First-principles data

Calculations on O-site N (NO) in rhombohedral zinc indium gallium oxide (ZnInGaO4) (#160) (1×10^20 uncharged defects per cm³, each with 1 unpaired electron, at O positions with 3 Ga and 1 Zn in the first shell, ordered lattice) with HSE06 (partly with r2SCAN force constants) + T-matrix and Boltzmann transport (remark: the same calculation in r2SCAN missed its lab check; leaves out scattering by the defect's spin or reorientation; the real, disordered material conducts heat much less well) yield a mean phonon-defect scattering rate from the mass change alone (1.5 THz) of 0.00037 ns⁻¹.